We ran DFT (r2SCAN) on Al6Hf2Si (space group No. 12) and found that its nearest neighbours (Hf–Si) is 2.63 Å and its nearest neighbours (Al–Al) is 2.65 Å.

We ran DFT (r2SCAN) on Co2MgV (space group No. 123) and found that its nearest neighbours (V–Co) is 2.43 Å and its nearest neighbours (Mg–Co) is 2.72 Å.

When Cu3FrSSe (space group No. 156) is calculated with r2SCAN+rVV10, the nearest neighbours (Cu–S) is 2.16 Å, the nearest neighbours (Cu–Se) is 2.28 Å and the nearest neighbours (Fr–S) is 3.55 Å.

We ran r2SCAN+rVV10 on RbSeS2 (space group P1) and found that its nearest neighbours (S–S) is 2.03 Å, its nearest neighbours (Se–S) is 2.26 Å and its nearest neighbours (Rb–S) is 3.27 Å.

We ran DFT (r2SCAN) on Al11Nb4Ti9 (space group No. 65) and found that its nearest neighbours (Ti–Nb) is 2.70 Å, its nearest neighbours (Al–Al) is 2.76 Å and its nearest neighbours (Ti–Ti) is 2.79 Å.

When Ag4AuZn4 (space group I4/mmm) is calculated with DFT (r2SCAN), the nearest neighbours (Zn–Zn) is 2.69 Å, the nearest neighbours (Ag–Zn) is 2.73 Å and the nearest neighbours (Au–Zn) is 2.79 Å.

When Al20Cr2Yb (space group No. 227) is calculated with DFT (r2SCAN), the nearest neighbours (Cr–Al) is 2.54 Å, the nearest neighbours (Al–Al) is 2.69 Å and the nearest neighbours (Yb–Al) is 3.10 Å.

We ran DFT (r2SCAN) on InLa4Ni (space group No. 11) and found that its nearest neighbours (La–Ni) is 2.67 Å and its nearest neighbours (La–In) is 3.27 Å.

We ran DFT (r2SCAN) on AgAsNb4O13 (space group No. 63) and found that its nearest neighbours (As–O) is 1.69 Å, its nearest neighbours (Nb–O) is 1.81 Å and its nearest neighbours (Ag–O) is 2.23 Å.

When AtS4Ta (space group No. 2) is calculated with r2SCAN+rVV10, the nearest neighbours (S–S) is 2.11 Å, the nearest neighbours (Ta–S) is 2.50 Å and the nearest neighbours (At–At) is 3.18 Å.

We ran r2SCAN+rVV10 on NaLiPuCl5 (space group C2/c) and found that its nearest neighbours (Li–Cl) is 2.33 Å, its nearest neighbours (Pu–Cl) is 2.70 Å and its nearest neighbours (Na–Cl) is 2.77 Å.

When Ba2GeIrPd (space group No. 129) is calculated with DFT (r2SCAN), the nearest neighbours (Ir–Ge) is 2.50 Å and the nearest neighbours (Ba–Pd) is 3.08 Å.